HfO4Zr [Pc, #7], Ag_Hf center, polar orthorhombic phase, Hf and Zr in alternate (001) planes, charge 0, spin 1/2, about C1 symmetry, nucleus: O with 1 Ag at 2.06 Å, 2 Zr at 2.15 to 2.31 Å and 1 Hf at 2.19 Å, 2.64 Å from the atom with the most spin / r²SCAN on HSE06 geometries / quadrupole coupling eQVzz/h of ¹⁷O -5.01 MHz / net spin on the atom (in its Voronoi cell) 0.015 electrons
monoclinic O2Zr [P2_1/c, #14], Ti_Zr-Ge_Zr associate, charge +1, spin 1/2, about C1 symmetry, nucleus: O with 3 Zr at 2.12 to 2.22 Å and 1 Ti at 2.37 Å, 2.51 Å from the atom with the most spin / r²SCAN on HSE06 geometries (remark: a lower, rearranged state exists) / quadrupole coupling eQVzz/h of ¹⁷O -0.99 MHz / net spin on the atom (in its Voronoi cell) 0.022 electrons
monoclinic HfO2 [P21/c], Ca on Hf's site next to a vacancy of O, charge -1, spin 1/2, on the O site with 3 Hf at a mean 2.08 Å, about C1 symmetry, nucleus: O with 4 Hf at 2.08 to 2.25 Å, 4.92 Å from the atom with the most spin / HSE06 (remark: the sign means little, as η is near 1) / quadrupole coupling eQVzz/h of ¹⁷O -0.75 MHz / field-gradient asymmetry η 0.94
alpha-Al2O3 [R-3c], Ca on Al's site next to La on Al's site, charge 0, spin 1/2, about C1 symmetry, nucleus: O with 4 Al at 1.84 to 1.98 Å, 2.74 Å from the atom with the most spin / r²SCAN on HSE06 geometries / quadrupole coupling eQVzz/h of ¹⁷O 2.13 MHz / net spin on the atom (in its Voronoi cell) 0.023 electrons